{"formula": "4H-SiC", "sg": "P63mc", "case": "Al on C's site, in its lowest form at each charge", "xc": "DFT-HSE06", "remark": "the same atoms are lower as another defect; not checked against measurements", "relaxation volume (charge 0) [Å³]": 18.2, "slope of the formation energy with tensile biaxial strain in the (001) plane (charge 0) [meV/%]": -419, "slope of the formation energy with tensile strain under uniaxial stress along [100] (charge 0, minimum over orientations) [meV/%]": -222, "slope of the formation energy with tensile strain under uniaxial stress along [100] (charge 0, maximum over orientations) [meV/%]": -138}
{"formula": "hexagonal La₂O₃", "sg": "P3̄m1", "case": "complex of an Al-for-La substitution and interstitial O (Al_La–Oᵢ), in its lowest form at each charge", "xc": "DFT-r2SCAN", "remark": "the pair may not be bound; not checked against measurements", "relaxation volume (charge 0) [Å³]": -3.7, "slope of the formation energy with tensile biaxial strain in the (001) plane (charge 0) [meV/%]": 200, "slope of the formation energy with tensile strain under uniaxial stress along [100] (charge 0, minimum over orientations) [meV/%]": -34, "slope of the formation energy with tensile strain under uniaxial stress along [100] (charge 0, maximum over orientations) [meV/%]": 74}
{"formula": "diamond cubic Si", "sg": "Fd-3m", "case": "interstitial Os, in its lowest form at each charge", "xc": "DFT-HSE06", "relaxation volume (charge +2, Fermi level at the valence band top) [Å³]": 2.3, "relaxation volume (charge +2, Fermi level at the conduction band bottom) [Å³]": -3.4, "slope of the formation energy with tensile biaxial strain in the (001) plane (charge +2, Fermi level at the valence band top) [meV/%]": -18, "slope of the formation energy with tensile strain under uniaxial stress along [110] (charge +2, Fermi level at the valence band top) [meV/%]": -8}
{"formula": "NbAl₃ intermetallic", "sg": "I4/mmm", "case": "one H atom captured by the Nb monovacancy, H next to 4 Al", "xc": "DFT-r2SCAN", "remark": "rough, from a coarse k-mesh", "relaxation volume [Å³]": -1.6}